HSE06 run on zinc-blende SiGe, Bᵢ, an ordered alloy, charge 0, spin 1/2, about Cs symmetry, nucleus: Si with 4 Ge at 2.40 to 2.46 Å, 5.85 Å from the atom with the most spin (remark: this charge is never the stable one; the isotropic part lacks core polarization) finished: smallest-magnitude principal value of the ²⁹Si hyperfine tensor = -53.1 MHz, intermediate-magnitude principal value of the ²⁹Si hyperfine tensor = -53.2 MHz, ²⁹Si principal hyperfine coupling constant of largest magnitude = -65.2 MHz
r2SCAN+rVV10 run on a-HfO₂ with an OH site density of 6.7 sites/nm², reaction O-[C4H12NSi]* + Hf(MeCp)2Me(OMe) → O-Hf(MeCp)2(OMe)* + [C4H12NSi]Me (Hf(MeCp)2Me(OMe) = methoxo(methyl)bis(methylcyclopentadienyl)hafnium) at a full inhibitor layer of bis(dimethylamino)dimethylsilane (bound by SiMe2(NMe2)2 + H* → SiC4H12N* + C2H7N; 1.7 per nm²), 1.19 nm² cell (remark: not checked against measurements; from a constrained structure, not a true saddle; one patch of a glass that a learned potential made; other bonds change too) finished: ΔE‡ relative to the separated reactants = 3.25 eV, activation barrier from the adsorbed state = 3.95 eV